Computed values

According to ωB97M-V/C-PCM//B3LYP-D4, the reaction of HF with Si(OH)3–NHCH3 (model compound for SiCN) that cleaves the Si–N linkage in aqueous solution (1 M etchant, 3 more waters treated explicitly, associative channel) (remark: this method missed its lab check; ωB97M-V's Si-N barriers are far below those from measured etch rates) has a Gibbs energy barrier at 25 °C (largest rise from the reactants or any minimum reached first) of 20.2 kJ/mol and a log10 of the Eyring rate per bond in s⁻¹ (25 °C, 1 mol/L of etchant) of 9.3.
According to r²SCAN on r²SCAN+rVV10 geometries, an O atom (in C4H13HfN2O; bonded to H and Hf) of the adsorbed product of the step O-Hf(NMe2)3* + H2O → O-Hf(NMe2)2(OH)* + HNMe2 (earlier: Hf(NMe2)4 binds at O-H and loses NMe2 as HNMe2) on hydroxylated m-HfO2(-111) with terminal and bridging OH coverages of 2.3 and 2.3 nm⁻² (areal coverage of 0.76 per square nanometer) (remark: the product may have lower forms) has a Bader charge of O (ground state) of -1.31 e, a Bader charge of O (with the core hole, counting its charge) of -0.81 e and an adsorbate's gain of Bader electrons with the core hole (which overstates the charge transfer) of 0.23.
According to r²SCAN+rVV10, the reaction O-H* + HfCl4 → O-HfCl3* + HCl at a full inhibitor layer of 1,3-dimethylimidazol-2-ylidene (bound by IMe + H* → C5H9N2*; 0.7 per nm²) on amorphous SiO2 surface with an OH density of 4.1 nm⁻² (1.45 nm² of surface per supercell) (remark: one patch of a glass that a learned potential made; the slab has a lower form) has a reacting H-Cl distance at the transition state of 1.39 Å, a reacting Hf-O distance at the transition state of 2.03 Å, a reacting O-H distance at the transition state of 1.46 Å and a reacting Hf-Cl distance at the transition state of 2.93 Å.
At the rev-vdW-DF2//r²SCAN+rVV10 level, the etch step *Sr + *OH + HBr(g) → *Sr-Br + H2O(g) (HBr turning OH into H2O, with its Br going to Sr; once the site has reacted with 1 HBr) on adsorbate-free, SrO-terminated (001) slab of tetragonal SrTiO3 (periodic surface cell, 1.21 nm² in area) (remark: not checked against measurements; a barrierless path may exist; a higher saddle may lie on the way; no saddle was found) shows an activation barrier (from the start of the path) of 1.01 eV.
At the PBE0-D3(BJ)//ωB97X-D3(BJ) level, the gas-phase electron-impact dissociative ionization RuF + e⁻ → Ru⁺ + F + 2e⁻ (remark: not checked against measurements; an atom's spin-orbit lowering may be too small) shows a thermochemical threshold energy at 0 K of 11.51 eV.
At the HSE06 on r²SCAN+rVV10 geometries level, a 5-layer stack of WS2 in AbA CaC BcB AbA BaB stacking (sites lettered from the bottom, anions in capitals) (remark: not checked against measurements) shows a calculated band gap of 1.65 eV.
According to rev-vdW-DF2, CH3NC(CH3)NCH2(ads) on Ni(111) (remark: this method missed its lab check) has an adsorption energy (negative if bound) of -2.60 eV and a formation energy (against CH4(g), NH3(g) and H2(g)) of 3.54 eV.
At the optB88-vdW//r²SCAN+rVV10 level, bis(ethylcyclopentadienyl)ruthenium adsorbed on a full inhibitor layer of 3-hexyne (bound by hexyne → C6H9* + ½ H2; 3.3 per nm²), less one molecule per cell, on bare Mo(110) (1.54 nm² cell) (remark: not checked against measurements) shows a molecular adsorption energy (negative if bound) of -0.87 eV.